Calculated properties

amorphous SiO2 with a surface OH concentration of 4.1 × 10¹⁴ cm⁻², etch step (*O)2SiF(OH) + HCl(g) → (*O)SiClF(OH) + *OH (HCl breaking the Si-O back bond), initial bond lengths at one Si site: Si–F 1.59 Å, Si–O 1.59, 1.61, 1.63 Å, cell area 1.45 nm² by r2SCAN+rVV10 (remark: one patch of a glass that a learned potential made; one site of one small amorphous model; the reference surface relaxed to a lower form; the surface is metastable, as it has a lower form) → length of the new Si-Cl bond in the product 2.03 Å, length of the new O-H bond in the product 0.96 Å
Si0.5Ge0.5(100)-(2×1), with one H on each dimer atom, reaction Si-H* + BCl3 → Si-Cl* + BHCl2, 1.22 nm² cell by r2SCAN+rVV10 (remark: one random arrangement of the alloy) → length of the new Si-Cl bond in the product 2.08 Å
Si(100)-(2×1), with one F on each dimer atom, etch step (*Si)2SiF2 + HCl(g) → (*Si)SiClF2 + *SiH (HCl breaking the Si-Si back bond; once the site has reacted with 1 F2), 1.18 nm² cell by r2SCAN+rVV10 → length of the new Si-Cl bond in the product 2.00 Å, length of the new Si-H bond in the product 1.49 Å